First-principles data

Calculations on InAlO3 in R32 (on the lattice of GaAlO3) with PBE yield a ⟨d_NN⟩ of 1.892 Å and a ⟨d⟩ from the In site to its 6 NNs of 2.101 Å.